- CdZnTe2 (P-4m2), neutral O interstitial, 32-atom cell, from the pure elements: MACE-MPA-0 (machine-learned potential) formation energy E_f -0.36 eV
- BaPtSnGe2 (I4mm), neutral O interstitial, 25-atom cell, from the pure elements: r²SCAN formation energy E_f -2.36 eV
- ZrCu4Zn intermetallic (F-43m), neutral vacant Zr site, 24-atom cell, from the pure elements: r²SCAN+D3(BJ)-ATM formation energy E_f 2.83 eV
- hafnium titanium indium carbide Hf2TiInC (P4/mmm), neutral Ti on the In site, 30-atom cell, from the pure elements: MACE-MPA-0 (machine-learned potential) formation energy E_f 0.71 eV
- MnFe9CoPt (P4mm), neutral Fe vacancy (site 1 of 6), 24-atom cell, from the pure elements: PET-OMat-S (machine-learned potential) formation energy E_f 1.69 eV
- In3Ga5Te4Se4 (Pm), neutral In on the Ga site (next to 1 Ga and 3 Se), 32-atom cell, from the pure elements: r²SCAN+D4 formation energy E_f -0.09 eV
- indium aluminum antimonide InAl5Sb6 (Pm), neutral vacant In site, 48-atom cell, from the pure elements: LDA (remark: doubtful: it includes the strain energy of another functional's geometry) formation energy E_f 2.65 eV
- magnesium cadmium zinc sulfide MgCd4Zn3S8 (Cm), neutral Zn on the Cd site (site 3 of 4), 32-atom cell, from the pure elements: r²SCAN formation energy E_f -0.36 eV
- Ca4RhPd3 intermetallic (P4/mmm), neutral vacant Pd site (site 1 of 3), 32-atom cell, from the pure elements: r²SCAN formation energy E_f 0.91 eV
- InGa6P3As4 (R3m), neutral P on the Ga site (site 4 of 6), 42-atom cell, from the pure elements: r²SCAN+D3(BJ) (remark: doubtful: it includes the strain energy of another functional's geometry) formation energy E_f 2.92 eV
- InGa5P6 (P2), neutral Ga vacancy (site 3 of 3), 24-atom cell, from the pure elements: LDA formation energy E_f 4.07 eV
- B3P2As (P3m1), neutral vacant As site, 24-atom cell, from the pure elements: PBEsol+D3(BJ) (remark: doubtful: it includes the strain energy of another functional's geometry) formation energy E_f 5.25 eV
- Ta10Nb3 intermetallic (P-1), neutral vacant Nb site (site 2 of 2), 26-atom cell, Ta-rich: r²SCAN+SOC (remark: doubtful: it includes the strain energy of another functional's geometry) formation energy E_f 3.14 eV
- ScRuGa intermetallic (P-62m), neutral Ga on the Sc site, 27-atom cell, from the pure elements: r²SCAN formation energy E_f 1.80 eV
- Rh3CuAl2 (P4/mmm), neutral Cu-on-Rh antisite (8-fold site), 24-atom cell, from the pure elements: SCAN (remark: doubtful: it includes the strain energy of another functional's geometry) formation energy E_f 0.54 eV
- Li6CuB4O10 (P1), neutral vacant O site (site 4 of 10), 42-atom cell, from the pure elements: BEEF-vdW (remark: doubtful: it includes the strain energy of another functional's geometry) formation energy E_f 4.62 eV
- titanium molybdenum nitride Ti2Mo2N3 (I4/mmm), neutral vacant N site (next to 4 Mo and 2 Ti), 35-atom cell, from the pure elements: PBEsol formation energy E_f 2.61 eV
- TiFe7 intermetallic (Im-3m), neutral vacant Fe site (next to 8 Fe), 32-atom cell, Ti-rich: r²SCAN (remark: doubtful) formation energy E_f 2.23 eV
- Fe3Co intermetallic (I4/mmm), neutral Co on the Fe site (site 3 of 3), 32-atom cell, Fe-rich: PBEsol formation energy E_f -0.10 eV
- ZrCoZn4 (Pmma), neutral Zn-on-Co antisite, 24-atom cell, from the pure elements: r²SCAN+rVV10 formation energy E_f 0.16 eV
- gallium aluminum nitride Ga3Al4N7 (C2/m), neutral vacant Ga site (site 2 of 2), 42-atom cell, from the pure elements: LDA (remark: doubtful: it includes the strain energy of another functional's geometry) formation energy E_f 4.77 eV
- Ni3CuAl2 intermetallic (P4/mmm), neutral Ni on the Cu site, 24-atom cell, from the pure elements: SCAN+rVV10 formation energy E_f 0.21 eV
- nickel antimonide Ni6Sb (P4/mmm), neutral Sb on the Ni site (site 1 of 3), 28-atom cell, Sb-rich: PBEsol formation energy E_f -0.14 eV
- Pd2InO4 (I41/a), neutral In vacancy, 28-atom cell, from the pure elements: PET-OMAD-S (machine-learned potential) formation energy E_f 6.85 eV
- Hf2Nb2CN3 (P4/mmm), neutral N vacancy (next to 4 Hf and 2 Nb), 32-atom cell, from the pure elements: r²SCAN (remark: doubtful) formation energy E_f 2.80 eV
- Ti2Ni3Cu3 intermetallic (R32), neutral Ni on the Ti site, 32-atom cell, from the pure elements: HSE06 (remark: doubtful: it includes the strain energy of another functional's geometry) formation energy E_f 2.45 eV
- Sn3Ge5Se3Te5 (Pm), neutral Se-on-Sn antisite (site 2 of 3), 32-atom cell, from the pure elements: PET-OMAD-S (machine-learned potential) formation energy E_f 0.83 eV
- Ti10Ge3Si3 (Amm2), neutral Si vacancy (site 2 of 2), 32-atom cell, from the pure elements: PET-MAD-S 1.6 (machine-learned potential) formation energy E_f 3.60 eV
- KTaO3 (potassium metatantalate) (Cmmm), neutral vacant O site (site 2 of 3), 40-atom cell, from the pure elements: MACE-MPA-0 (machine-learned potential) formation energy E_f 5.44 eV
- tantalum vanadium germanide Ta3V7Ge6 (P-62m), neutral vacant vanadium site (8-fold site), 32-atom cell, from the pure elements: PBEsol formation energy E_f 1.84 eV
- yttrium gallium nitride Y3GaN (Cmcm), neutral vacant N site, 30-atom cell, from the pure elements: PBEsol formation energy E_f 4.02 eV
- Ge5Si2C9 (Pm), neutral vacant C site (site 8 of 9), 32-atom cell, from the pure elements: PBEsol (remark: doubtful) formation energy E_f 0.16 eV